Relaxed structures from a DFT study of Tl on Si's site at the perfect 60° dislocation in Si (Fd-3m)

They can include metastable forms and reference structures, such as a clean host or a free molecule. Learned potentials proposed many of the starting structures, and made any amorphous part.

The defect in the dipole's cell (Si575Tl, charge +1), relaxed in r2SCAN:
576
Lattice="18.2425 -18.9558 -1.0481 21.6862 18.9558 0.6063 0 0 15.3992" pbc="T T T"
Si 23.813 -0.4 -0.179
Si 25.939 0.48 -0.176
Si 17.621 -2.76 -0.066
Si 19.825 -16.198 0.011
Si 22.109 -15.4 0.022
Si 20.048 -6.721 0.048
Si 22.259 -5.923 0.046
Si 15.469 -3.596 0.001
Si 22.076 -3.556 -0.024
Si 24.277 -2.744 -0.005
Si 15.475 -15.435 0.061
Si 15.634 -13.083 0.134
Si 22.275 -13.031 0.071
Si 17.84 -12.252 0.087
Si 24.548 -12.267 0.111
Si 17.889 -9.891 0.105
Si 24.595 -9.872 0.107
Si 20.1 -9.086 0.08
Si 13.498 -6.834 0.142
Si 26.843 -6.647 0.118
Si 15.64 -5.949 0.081
Si 11.297 -3.175 0.137
Si 13.538 -9.152 0.172
Si 26.852 -9.073 0.166
Si 29.096 -5.756 0.175
Si 29.069 -3.295 0.156
Si 11.338 -9.884 0.343
Si 31.54 -2.636 0.342
Si 10.893 -0.927 0.327
Si 32.233 -0.329 0.445
Si 9.13 -6.14 0.479
Si 38.808 -0.422 0.517
Si 34.506 0.394 0.516
Si 6.915 -6.784 0.605
Si 9.146 -3.856 0.591
Si 34.942 2.729 0.727
Si 5 -2.742 0.757
Si 30.79 3.837 0.888
Si 33.021 6.767 0.877
Si 5.44 -0.407 0.969
Si 7.712 0.315 1.038
Si 1.153 0.414 0.975
Si 30.806 6.121 1.003
Si 29.047 0.902 1.145
Si 8.401 2.623 1.133
Si 28.597 9.867 1.139
Si 28.636 3.15 1.338
Si 10.841 3.291 1.342
Si 10.841 5.742 1.298
Si 26.436 6.817 1.338
Si 13.093 9.039 1.325
Si 26.397 9.135 1.31
Si 24.305 13.07 1.35
Si 17.672 5.914 1.435
Si 24.286 5.949 1.405
Si 13.098 6.622 1.368
Si 19.885 6.711 1.434
Si 19.834 9.076 1.403
Si 15.344 9.86 1.377
Si 22.045 9.883 1.377
Si 22.098 12.243 1.397
Si 15.391 12.257 1.37
Si 17.668 13.02 1.415
Si 24.469 15.422 1.423
Si 15.619 2.726 1.496
Si 22.302 2.749 1.548
Si 17.828 3.548 1.517
Si 24.449 3.601 1.49
Si 17.867 15.388 1.478
Si 20.142 16.188 1.484
Si 13.971 -0.453 1.671
Si 20.529 -0.409 1.728
Si 16.111 0.39 1.66
Si 22.708 0.405 1.735
Si 27.178 -0.297 1.751
Si 18.754 -15.399 1.944
Si 18.738 -3.567 1.88
Si 25.538 -3.495 1.939
Si 14.369 -2.803 1.918
Si 20.92 -2.759 1.874
Si 16.517 -16.238 1.968
Si 18.929 -13.038 2.002
Si 21.167 -12.236 1.996
Si 21.22 -9.867 2.005
Si 16.793 -9.099 2.034
Si 23.458 -9.077 2.021
Si 16.735 -6.744 2.008
Si 23.42 -6.696 1.983
Si 18.92 -5.928 1.964
Si 25.656 -5.881 2.021
Si 12.358 -3.907 2.043
Si 27.787 -2.613 2.015
Si 14.572 -12.264 2.065
Si 14.609 -9.927 2.095
Si 27.975 -9.918 2.111
Si 30.225 -6.616 2.13
Si 12.435 -6.189 2.119
Si 32.518 -5.88 2.243
Si 10.235 -9.164 2.304
Si 32.638 -3.492 2.28
Si 34.992 -2.764 2.346
Si 31.168 0.703 2.266
Si 10.229 -6.864 2.366
Si 35.503 -0.431 2.439
Si 8.133 -2.947 2.548
Si 37.771 0.38 2.455
Si 5.869 -5.961 2.551
Si 5.949 -3.636 2.652
Si 33.948 3.611 2.666
Si 10.848 -0.894 2.772
Si 31.744 2.929 2.758
Si 34.052 5.94 2.776
Si 2.199 -0.394 2.902
Si 4.484 0.409 2.937
Si 8.571 -0.664 2.958
Si 4.956 2.747 2.996
Si 29.713 6.826 2.976
Si 29.696 9.128 3.038
Si 7.301 3.47 3.06
Si 7.421 5.861 3.093
Si 27.547 6.043 3.246
Si 9.71 6.603 3.198
Si 11.964 9.903 3.22
Si 25.309 9.936 3.227
Si 12.148 2.626 3.322
Si 14.287 5.87 3.312
Si 16.519 6.692 3.348
Si 23.182 6.741 3.323
Si 16.481 9.073 3.312
Si 23.132 9.093 3.297
Si 18.72 9.859 3.329
Si 18.775 12.229 3.339
Si 25.349 12.262 3.262
Si 21.016 13.031 3.333
Si 25.554 2.797 3.422
Si 14.397 3.49 3.388
Si 27.648 3.718 3.37
Si 21.001 5.918 3.366
Si 21.209 15.391 3.399
Si 23.448 16.223 3.377
Si 12.69 0.309 3.501
Si 18.985 2.75 3.464
Si 21.17 3.559 3.451
Si 17.212 -0.423 3.627
Si 19.376 0.403 3.621
Si 23.921 -0.39 3.679
Si 26.093 0.487 3.68
Si 15.472 -3.602 3.846
Si 22.101 -3.551 3.811
Si 17.618 -2.766 3.79
Si 24.32 -2.74 3.834
Si 19.822 -16.195 3.86
Si 15.459 -15.435 3.898
Si 22.103 -15.392 3.87
Si 22.272 -13.026 3.92
Si 17.838 -12.253 3.934
Si 20.101 -9.085 3.928
Si 20.049 -6.718 3.894
Si 15.638 -5.956 3.937
Si 22.263 -5.92 3.895
Si 11.22 -2.994 3.851
Si 15.628 -13.08 3.973
Si 24.546 -12.262 3.958
Si 17.888 -9.891 3.953
Si 24.594 -9.869 3.956
Si 26.851 -9.072 4.016
Si 13.51 -6.875 4.047
Si 26.839 -6.647 3.97
Si 29.092 -5.762 4.032
Si 29.075 -3.312 3.977
Si 13.541 -9.185 4.051
Si 11.335 -9.909 4.198
Si 31.505 -2.646 4.192
Si 32.058 -0.309 4.21
Si 9.139 -6.094 4.317
Si 34.402 0.403 4.327
Si 6.925 -6.757 4.447
Si 9.139 -3.797 4.416
Si 38.81 -0.428 4.368
Si 5.03 -2.743 4.623
Si 34.917 2.729 4.56
Si 33.01 6.739 4.735
Si 1.137 0.419 4.817
Si 30.796 3.779 4.764
Si 5.544 -0.418 4.858
Si 30.796 6.076 4.865
Si 7.885 0.296 4.975
Si 8.436 2.631 4.994
Si 28.6 9.891 4.984
Si 26.424 6.857 5.133
Si 26.394 9.167 5.131
Si 10.858 3.302 5.2
Si 10.847 5.752 5.151
Si 24.288 5.953 5.239
Si 13.098 6.638 5.212
Si 13.086 9.064 5.167
Si 15.343 9.863 5.227
Si 22.048 9.881 5.231
Si 15.389 12.257 5.226
Si 24.313 13.066 5.21
Si 15.61 2.72 5.343
Si 28.714 2.973 5.328
Si 24.441 3.602 5.323
Si 17.67 5.909 5.287
Si 19.884 6.706 5.288
Si 19.836 9.073 5.255
Si 22.102 12.242 5.25
Si 17.665 13.017 5.264
Si 17.839 15.384 5.315
Si 24.493 15.42 5.285
Si 20.124 16.186 5.324
Si 22.296 2.753 5.387
Si 17.824 3.541 5.369
Si 13.839 -0.5 5.495
Si 16.008 0.374 5.497
Si 22.706 0.408 5.545
Si 20.539 -0.411 5.551
Si 18.744 -3.571 5.724
Si 20.925 -2.76 5.707
Si 27.237 -0.322 5.675
Si 16.502 -16.234 5.811
Si 18.746 -15.403 5.793
Si 21.164 -12.239 5.847
Si 23.416 -6.701 5.835
Si 18.928 -5.93 5.814
Si 12.284 -3.739 5.808
Si 25.533 -3.505 5.793
Si 14.371 -2.808 5.759
Si 27.789 -2.645 5.84
Si 18.924 -13.041 5.852
Si 14.589 -12.278 5.921
Si 21.217 -9.87 5.856
Si 16.799 -9.097 5.885
Si 23.456 -9.082 5.873
Si 16.744 -6.741 5.859
Si 12.386 -6.063 5.935
Si 25.652 -5.889 5.876
Si 14.627 -9.951 5.954
Si 27.975 -9.913 5.962
Si 30.223 -6.609 5.994
Si 10.239 -9.146 6.144
Si 32.516 -5.869 6.095
Si 32.636 -3.477 6.135
Si 10.221 -6.844 6.206
Si 34.989 -2.759 6.192
Si 31.365 0.647 6.227
Si 35.462 -0.42 6.252
Si 37.75 0.383 6.286
Si 5.886 -5.957 6.408
Si 8.193 -2.947 6.423
Si 29.086 0.874 6.411
Si 5.992 -3.628 6.518
Si 33.992 3.62 6.53
Si 31.805 2.93 6.633
Si 34.069 5.945 6.631
Si 2.18 -0.39 6.728
Si 4.445 0.421 6.745
Si 4.955 2.753 6.836
Si 29.705 6.848 6.815
Si 8.772 -0.722 6.915
Si 7.301 3.485 6.899
Si 7.42 5.871 6.938
Si 29.699 9.146 6.878
Si 9.709 6.609 7.046
Si 27.573 3.888 7.135
Si 27.5 6.17 7.062
Si 23.141 9.086 7.149
Si 11.965 9.908 7.073
Si 25.326 9.911 7.088
Si 25.366 12.248 7.118
Si 12.15 2.595 7.18
Si 25.543 2.813 7.246
Si 14.394 3.479 7.235
Si 14.284 5.861 7.154
Si 21.011 5.915 7.217
Si 16.515 6.687 7.197
Si 23.197 6.732 7.174
Si 16.479 9.069 7.16
Si 18.717 9.857 7.176
Si 18.772 12.225 7.186
Si 21.012 13.029 7.18
Si 21.203 15.389 7.233
Si 23.436 16.227 7.211
Si 18.993 2.748 7.314
Si 21.18 3.554 7.304
Si 17.216 -0.418 7.443
Si 12.752 0.283 7.423
Si 23.808 -0.401 7.509
Si 19.394 0.399 7.452
Si 25.935 0.478 7.48
Si 22.078 -3.558 7.649
Si 17.622 -2.76 7.633
Si 19.825 -16.198 7.707
Si 22.109 -15.4 7.72
Si 20.048 -6.722 7.747
Si 22.259 -5.924 7.747
Si 15.47 -3.596 7.701
Si 24.279 -2.744 7.669
Si 15.474 -15.435 7.761
Si 15.633 -13.084 7.834
Si 22.275 -13.031 7.77
Si 17.839 -12.252 7.786
Si 24.548 -12.267 7.811
Si 17.889 -9.891 7.804
Si 24.595 -9.872 7.808
Si 20.1 -9.086 7.779
Si 13.498 -6.833 7.842
Si 26.842 -6.647 7.824
Si 15.64 -5.949 7.781
Si 29.063 -3.293 7.816
Si 11.297 -3.175 7.839
Si 13.539 -9.152 7.872
Si 26.851 -9.073 7.869
Si 29.093 -5.754 7.899
Si 11.339 -9.884 8.042
Si 10.893 -0.927 8.028
Si 31.533 -2.637 8.066
Si 9.129 -6.14 8.179
Si 38.808 -0.422 8.207
Si 32.226 -0.329 8.15
Si 34.501 0.393 8.22
Si 6.915 -6.785 8.306
Si 9.146 -3.856 8.292
Si 34.941 2.728 8.427
Si 5 -2.742 8.456
Si 30.79 3.84 8.589
Si 33.022 6.768 8.577
Si 5.44 -0.407 8.667
Si 7.712 0.315 8.736
Si 1.153 0.413 8.669
Si 30.806 6.123 8.703
Si 8.401 2.623 8.832
Si 28.597 9.866 8.84
Si 29.035 0.903 8.859
Si 28.639 3.152 9.04
Si 10.841 3.291 9.04
Si 10.841 5.742 8.995
Si 26.437 6.816 9.039
Si 13.093 9.037 9.004
Si 26.397 9.135 9.01
Si 24.306 13.07 9.048
Si 17.673 5.913 9.134
Si 24.291 5.937 9.101
Si 13.098 6.62 9.053
Si 19.886 6.71 9.133
Si 19.835 9.075 9.102
Si 15.343 9.861 9.074
Si 22.046 9.881 9.077
Si 22.098 12.241 9.096
Si 15.389 12.259 9.077
Si 17.668 13.02 9.11
Si 17.868 15.388 9.149
Si 24.469 15.422 9.121
Si 15.621 2.725 9.195
Si 22.306 2.747 9.246
Si 17.83 3.547 9.216
Si 24.459 3.585 9.182
Si 20.143 16.189 9.165
Si 13.973 -0.453 9.371
Si 20.532 -0.411 9.424
Si 27.128 -0.26 9.409
Si 16.113 0.389 9.36
Si 22.711 0.404 9.431
Si 18.757 -15.399 9.641
Si 18.749 -3.566 9.576
Si 25.504 -3.491 9.609
Si 14.372 -2.803 9.619
Si 20.935 -2.76 9.565
Si 27.681 -2.542 9.577
Si 16.523 -16.237 9.665
Si 18.93 -13.038 9.701
Si 21.168 -12.237 9.695
Si 21.22 -9.868 9.704
Si 16.795 -9.098 9.734
Si 23.457 -9.079 9.723
Si 16.737 -6.743 9.708
Si 23.425 -6.696 9.684
Si 18.923 -5.927 9.664
Si 25.66 -5.881 9.728
Si 12.36 -3.907 9.745
Si 14.573 -12.264 9.765
Si 14.61 -9.927 9.794
Si 27.976 -9.925 9.811
Si 30.234 -6.664 9.833
Si 12.435 -6.189 9.819
Si 32.517 -5.878 9.949
Si 10.235 -9.164 10.004
Si 32.699 -3.487 9.977
Si 35.03 -2.768 10.025
Si 31.167 0.695 9.979
Si 10.229 -6.865 10.066
Si 35.519 -0.43 10.135
Si 37.781 0.38 10.149
Si 8.131 -2.946 10.249
Si 5.867 -5.962 10.252
Si 5.946 -3.636 10.353
Si 33.948 3.611 10.368
Si 10.848 -0.894 10.473
Si 31.743 2.926 10.457
Si 34.052 5.94 10.475
Si 2.196 -0.395 10.598
Si 4.482 0.408 10.635
Si 8.571 -0.664 10.658
Si 4.955 2.745 10.694
Si 29.713 6.825 10.676
Si 29.696 9.127 10.738
Si 7.3 3.467 10.758
Si 7.419 5.857 10.792
Si 27.547 6.042 10.947
Si 9.708 6.599 10.896
Si 11.976 9.876 10.901
Si 25.308 9.936 10.927
Si 12.148 2.627 11.021
Si 14.285 5.874 11.005
Si 16.519 6.692 11.046
Si 23.186 6.732 11.022
Si 16.48 9.072 11.009
Si 23.133 9.087 10.996
Si 18.719 9.86 11.026
Si 18.775 12.23 11.036
Si 25.347 12.262 10.962
Si 21.016 13.031 11.03
Si 25.554 2.791 11.127
Si 14.396 3.493 11.084
Si 27.647 3.717 11.071
Si 21.002 5.917 11.066
Si 21.202 15.392 11.09
Si 23.443 16.222 11.072
Si 12.691 0.31 11.2
Si 18.989 2.748 11.164
Si 21.175 3.558 11.15
Si 17.217 -0.422 11.327
Si 19.383 0.4 11.322
Si 23.915 -0.39 11.38
Si 26.084 0.482 11.385
Si 15.48 -3.6 11.545
Si 22.106 -3.549 11.513
Si 17.629 -2.765 11.489
Si 24.323 -2.738 11.535
Si 19.82 -16.198 11.559
Si 15.477 -15.421 11.597
Si 22.1 -15.398 11.569
Si 22.267 -13.034 11.619
Si 17.844 -12.247 11.634
Si 20.103 -9.082 11.628
Si 20.053 -6.715 11.594
Si 15.64 -5.956 11.637
Si 22.267 -5.918 11.595
Si 11.22 -2.994 11.551
Si 15.636 -13.07 11.672
Si 24.537 -12.276 11.658
Si 17.892 -9.887 11.653
Si 24.584 -9.89 11.655
Si 26.832 -9.097 11.716
Si 13.511 -6.874 11.747
Si 26.842 -6.687 11.671
Si 29.1 -5.894 11.736
Tl 29.144 -3.239 11.651
Si 13.542 -9.185 11.75
Si 11.336 -9.909 11.898
Si 31.699 -2.587 11.907
Si 32.145 -0.273 11.913
Si 9.138 -6.095 12.017
Si 34.451 0.439 12.029
Si 6.924 -6.757 12.147
Si 9.138 -3.797 12.116
Si 38.813 -0.429 12.067
Si 5.024 -2.743 12.323
Si 34.943 2.751 12.26
Si 33.011 6.739 12.435
Si 1.137 0.417 12.516
Si 30.796 3.778 12.464
Si 5.54 -0.418 12.558
Si 30.797 6.075 12.565
Si 7.882 0.295 12.674
Si 8.434 2.63 12.693
Si 28.599 9.891 12.684
Si 26.424 6.856 12.834
Si 26.393 9.167 12.831
Si 10.857 3.301 12.899
Si 10.847 5.75 12.85
Si 24.29 5.948 12.943
Si 13.099 6.635 12.911
Si 13.088 9.056 12.866
Si 15.343 9.86 12.926
Si 22.046 9.881 12.928
Si 22.1 12.243 12.949
Si 15.395 12.253 12.925
Si 24.311 13.066 12.91
Si 15.609 2.725 13.043
Si 28.714 2.967 13.028
Si 24.445 3.595 13.032
Si 17.67 5.91 12.986
Si 19.884 6.708 12.987
Si 19.834 9.074 12.954
Si 17.669 13.017 12.963
Si 17.85 15.383 13.014
Si 24.484 15.422 12.985
Si 20.129 16.185 13.023
Si 22.297 2.753 13.089
Si 17.826 3.541 13.067
Si 13.841 -0.499 13.194
Si 16.009 0.377 13.196
Si 20.544 -0.411 13.257
Si 22.71 0.409 13.251
Si 18.752 -3.569 13.428
Si 20.936 -2.76 13.416
Si 27.205 -0.304 13.415
Si 16.508 -16.233 13.512
Si 18.749 -15.402 13.494
Si 21.165 -12.24 13.547
Si 23.421 -6.701 13.534
Si 18.93 -5.928 13.514
Si 12.287 -3.739 13.506
Si 25.506 -3.502 13.523
Si 14.374 -2.808 13.456
Si 18.925 -13.041 13.552
Si 14.591 -12.276 13.62
Si 21.217 -9.87 13.556
Si 16.801 -9.095 13.585
Si 23.455 -9.084 13.571
Si 16.745 -6.74 13.559
Si 12.387 -6.063 13.634
Si 25.657 -5.889 13.569
Si 14.628 -9.95 13.654
Si 27.976 -9.921 13.661
Si 30.233 -6.658 13.689
Si 27.691 -2.59 13.676
Si 10.239 -9.146 13.844
Si 32.518 -5.871 13.789
Si 32.706 -3.476 13.844
Si 10.221 -6.844 13.905
Si 35.029 -2.761 13.911
Si 31.377 0.646 13.919
Si 35.481 -0.418 13.954
Si 37.761 0.383 13.99
Si 5.885 -5.957 14.107
Si 8.191 -2.947 14.122
Si 29.09 0.862 14.097
Si 5.989 -3.627 14.216
Si 33.994 3.622 14.228
Si 31.807 2.928 14.332
Si 34.07 5.947 14.331
Si 2.176 -0.391 14.43
Si 4.443 0.42 14.446
Si 4.953 2.751 14.536
Si 29.705 6.846 14.515
Si 8.771 -0.721 14.615
Si 7.299 3.482 14.6
Si 7.418 5.867 14.638
Si 29.699 9.145 14.578
Si 9.708 6.605 14.747
Si 27.571 3.885 14.833
Si 27.5 6.167 14.762
Si 23.139 9.089 14.847
Si 11.975 9.882 14.79
Si 25.325 9.912 14.787
Si 25.365 12.249 14.817
Si 12.15 2.596 14.88
Si 14.392 3.484 14.937
Si 14.281 5.867 14.859
Si 21.009 5.917 14.917
Si 16.514 6.688 14.897
Si 23.195 6.735 14.873
Si 16.478 9.068 14.86
Si 18.716 9.858 14.877
Si 18.772 12.227 14.887
Si 21.011 13.03 14.88
Si 21.195 15.39 14.941
Si 23.43 16.227 14.915
Si 18.992 2.749 15.014
Si 25.539 2.816 14.973
Si 21.179 3.556 15.004
Si 17.215 -0.417 15.144
Si 12.752 0.284 15.122
Si 19.393 0.4 15.153
